Calculated properties

single Ga atom on freestanding 1H-MoS₂ monolayer with two adjacent S column vacancies (four S atoms missing); RPBE on r2SCAN+rVV10 geometries (remark: not checked against measurements; leaving the opening costs more); barrier to cross the sheet from its landing position: 1.76 eV
free-standing pristine h-BN monolayer with one Ni adatom; rev-vdW-DF2 on r2SCAN+rVV10 geometries (remark: not checked against measurements); barrier to cross the sheet from its landing position: 5.16 eV
gaseous RuH2⁺, quartet, rearranged, cation of: ruthenium dihydride; ωB97X-D3(BJ); ZPE correction: 0.351 eV
CuAl in C2/m, 0.2 at.% excess Cu, monoclinic angle β = 125°; RPBE + dilute-defect thermodynamics (remark: the same calculation in r2SCAN missed its lab check on diffusion in compounds; a lower path may exist); effective activation energy for diffusion along b via the Al antisite-vacancy pair at 300 °C (formation + migration): 2.38 eV; effective activation energy for diffusion along b via the Cu antisite-vacancy pair at 300 °C (formation + migration): 1.63 eV